Calculated properties

lithium tin nitride (Li2SnN2) [No. 164], (10-11) slab, 10.1 Å thick film; PW91; EA: 2.66 eV
In3Ga2As4Sb [Imm2], (100) surface, 6.4 Å film; DFT-PBE; ionisation energy: 4.64 eV
gallium telluride (GaTe) [No. 160], two-dimensional structure, number of layers: 1; r²SCAN+D3(BJ); ionisation energy: 5.51 eV; vs lab value: GaTe (C2/m): ionisation energy 4.95 eV
SnGeSeTe [No. 26], two-dimensional structure, number of layers: 1; DFT (LDA) (remark: doubtful); ionisation energy: 4.55 eV
galena (lead sulfide) [No. 225], (110) slab, 8.5 Å thick film; DFT-HSE06; calculated electronic band gap: 2.11 eV; vs lab value: bulk PbS (Fm-3m): band gap 0.41 eV (bulk)
GeSi2N4 [No. 11], (010) slab, 4.5 Å thick film; DFT-PBEsol; mean nearest-neighbour distance: 1.700 angstrom; separation of the film's two opposite outermost atomic planes: 3.673 angstrom; shortest interatomic distance: 1.615 angstrom
monteponite (cadmium oxide); DFT-r2SCAN (remark: doubtful); density of states within about 0.4 eV of the Fermi energy: 0.033 states/eV per atom
GeSiN2O [No. 8]; DFT-PBE; calculated largest eigenvalue gap in the neighborhood of the Fermi level: 3.410 eV; calculated occupied-unoccupied gap: 3.410 eV
Mg2SnSiO6 [No. 146]; MACE-MPA-0+D3(BJ) (machine-learned potential); mean atomic volume: 10.1 Å^3/atom
indium gallium aluminum arsenide (InGa2Al3As6) [No. 1], neutral In on the Al site (site 3 of 3), 24-atom host supercell; DFT-HSE06; calculated largest eigenvalue gap in the neighborhood of the Fermi level: 1.401 eV; calculated occupied-unoccupied gap: 1.401 eV
Ag2Ga [P-62m]; RPBE; density of states within about 0.4 eV of the Fermi energy: 0.301 states/eV per atom
ordered InP0.5Sb0.5 [No. 156]; DFT-r2SCAN; unit-cell edge length a: 4.392 angstrom; unit-cell parameter c: 7.259 angstrom; density: 5.237 g/cm³; mean nearest-neighbour distance: 2.635 angstrom; shortest interatomic distance: 2.565 angstrom
nickel monoaluminide (NiAl), (110)-cut slab, around 14 angstroms thick, outermost aluminum swapped out for platinum; DFT (LDA); density of states within about 0.2 eV of the Fermi energy: 0.554 states/eV per atom
cobalt aluminide (CoAl) [No. 166], neutral vacancy on the Al sublattice, 32-atom host supercell; DFT-PBEsol; mean radial displacement of the defect's first coordination shell (positive outward): -0.079 angstrom; largest displacement magnitude among host-lattice atoms: 0.139 angstrom
hafnium vanadium oxide (Hf3VO8) [No. 8]; DFT-PBE (remark: doubtful); mh* (harmonic average over directions): 7.779 mₑ
phosphorus (P), substitutional Ge in a sheet, substituted fraction x = 1/32; DFT-HSE06; ionisation energy: 6.27 eV
K2AgBi [Cmcm]; WC; calculated electronic band gap: 0.70 eV
mercury lithium telluride (HgLiTe) [No. 62], (100) slab, 15.7 Å thick film; DFT-PBEsol (remark: doubtful: the cells may differ in a second way, such as a distortion that only some of them made, so their differences needn't come from the stated change); mean nearest-neighbour distance: 2.827 angstrom; separation of the film's two opposite outermost atomic planes: 14.95 angstrom; shortest interatomic distance: 2.703 angstrom
tin (Sn), (111)-cut slab, ~8 Å thick; DFT-PBE; density of states within about 0.2 eV of the Fermi energy: 0.740 states/eV per atom
yttrium monochloride (YCl), two-dimensional structure; DFT-r2SCAN; unit-cell edge length a: 3.752 angstrom; thickness between the outermost atoms: 6.316 angstrom
ordered Sn0.25Si0.25Ge0.5 [No. 156], Ga at the Sn position, substituted fraction x = 1/9; DFT-PBEsol; density of states within about 0.4 eV of the Fermi energy: 0.107 states/eV per atom
Ba-Hf-Zn compound BaHfZn2 [No. 123]; PET-MAD-S 1.6 (machine-learned potential); mean atomic volume: 23.7 Å^3/atom
NbSe2 [P63/mmc], sheet, 1 layer; rVV10 (remark: doubtful: it includes the strain energy of another functional's geometry); E_f: -0.68 eV per atom
NbMoCSi [No. 156]; DFT-PBEsol (remark: doubtful: the average over energy may be far from the value at the Fermi level itself, and can even change the other way); density of states within about 0.4 eV of the Fermi energy: 0.605 states/eV per atom